Calculated properties

| Formula | Space group | Case | Theory | Remark | Result |
|---|---|---|---|---|---|
| amorphous gallium zinc oxide with an atomic Ga:Zn ratio of 1:2 | - | Zn atom (bonded to 4 O; 3.65 Å from the defect) at an O vacancy holding one H (charge +1; as H on metal; the missing O was bonded to 1 Ga and 2 Zn; nearest metals Ga at 1.8 Å, Zn at 1.9 Å, Zn at 2.4 Å, Zn at 3.3 Å and Zn at 3.4 Å) | HSE06 on r2SCAN geometries | such values missed their lab check; a learned potential made the glass; the sign means little, as η is near 1 | ⁶⁷Zn NQCC (C_Q) 24.3 MHz |
| fluorine-passivated α-Al₂O₃(0001) with 10.2 fluorine atoms per nm² | - | reaction Al* + THF(g) → Al(THF)* at a top Al atom (originally bonded to 3 F and 3 O), reconstructed surface, 1.37 nm² cell | rev-vdW-DF2//r2SCAN+rVV10 | not checked against measurements; the surface has many rebuilt forms, and lower ones may exist | ΔE_uptake of the ligand -2.08 eV |
| As₂Se₃ in the amorphous state | - | reaction As-As + HF → As-F + H-As of one molecule with one As-As bond, chosen typical bond 2.52 Å, attacked As 2×Se + 1×As, leaving As 2×Se + 1×As at 93°, 106° to the bond | transition-state theory on r2SCAN+rVV10 | not checked against measurements; a learned potential made the glass; the highest of 3 saddles; a higher saddle may lie on the way; no tunnelling or back reaction | log10 prefactor (s⁻¹, incl. ZPE term, 900 °C) 13.4 |
| monoclinic HfO₂ | P2₁/c | Ni(Hf) center, charge state -2, 2 unpaired electrons, free-carrier scattering neglected, defect concentration 1 × 10²⁰ cm⁻³, directionally averaged | HSE06 (partly with r2SCAN force constants) + T-matrix and Boltzmann transport | the same calculation in r2SCAN missed its lab check on dopants that give free carriers; the defect's scattering is probably a little low; leaves out scattering by the defect's spin or reorientation; the host's anharmonic force constants fit less well than usual | κ_lat at 300 K with boundary scattering (L = 20 nm) 4.81 W m-1 K-1; κ_lat at 300 K with boundary scattering (L = 100 nm) 7.21 W m-1 K-1; κ_lat at 300 K with boundary scattering (L = 1000 nm) 9.94 W m-1 K-1 |
| alpha-quartz SiO2 | P3221 | Al on Si's site next to S on O's site, charge 0, spin 1/2, about C1 symmetry, nucleus: Al with 3 O at 1.69 to 1.71 Å and 1 S at 2.33 Å, part of the defect, 2.33 Å from the atom with the most spin | PBEsol on HSE06 geometries | the isotropic part lacks core polarization | ²⁷Al Fermi contact coupling A_iso -14.2 MHz; axial part b of the aluminum-27 hyperfine interaction (A∥ = A_iso + 2b) -0.22 MHz |
| β-Si₃N₄ | P6₃/m | Ti(Si)–Hᵢ pair, overall spin moment 1 μB when the defect charge is 0, 0 μB when it is -1, metastable arrangement when it is 0 | DD-r2SCAN | - | configuration coordinate displacement ΔQ for the 0/-1 transition 3.38 amu^½ Å; ΔR_max between charge states 0 and -1 1.18 Å |
| Cu | Fm3̄m | gallium as a solute on the (100) face, non-reconstructed (9 1̄ 1) slab, steps ∥ [011], 11.4 Å terraces, 7.6 Å of step per Ga atom | r2SCAN+rVV10 on rescaled PBEsol geometries | this method missed its lab check | step binding energy (most stable step site vs. most stable terrace site, positive if the step is favored) 0.07 eV; change in step energy per unit length on moving Ga from the terrace to the step -9 meV/Å; log10 of the step-to-terrace site occupancy ratio (most stable site of each, dilute Boltzmann estimate at 25 °C) 1.2; log10 of the step-to-terrace site occupancy ratio (most stable site of each, dilute Boltzmann estimate at 200 °C) 0.8; log10 of the step-to-terrace site occupancy ratio (most stable site of each, dilute Boltzmann estimate at 400 °C) 0.5 |
| clean wurtzite ZnO(101̄0) | - | surface Zn atom (bonded to 3 O, and to Si of the adsorbate; 0.3 Å above the adsorbate-free surface's top heavy atom) beside the adsorbed product of the step Si2Cl6 → SiCl3* + SiCl3* (SiCl3 = trichlorosilyl), 0.75 nm⁻² coverage | r2SCAN ΔSCF on r2SCAN+rVV10 geometries | its lab check passed, but had no case like this; the product may have lower forms | zinc 2p3/2 core-electron binding energy shift (ΔCEBE) from the same level in the substrate 0.80 eV; initial-state part of BE(Zn 2p3/2) − BE(substrate Zn 2p3/2) 1.14 eV; final-state term of ΔE_B(Zn 2p3/2) relative to the substrate peak -0.34 eV |